DFT results

PbMnTi2O6 [P4/mmm] / GGA-PBEsol / largest spin moment on one atom: 4.519 μB
GaHO2, sheet / PW91 / lowest optical phonon at the zone centre (negative if imaginary): 19.53 cm⁻¹
Ga3P2As [#156], constrained to the In3P2As lattice / GGA-PBE (remark: doubtful) / elastic constant C44: 28.73 GPa / Poisson's ratio (Hill average): -0.028 / longitudinal speed of sound in a polycrystal: 4.060 km/s / transverse speed of sound in a polycrystal: 2.910 km/s / elastic Debye temperature: 310.7 K
HfZrPb2O6 [#160], under uniaxial strain of -0.8% in the [0001] direction / r²SCAN / electron effective mass: 0.36 m_e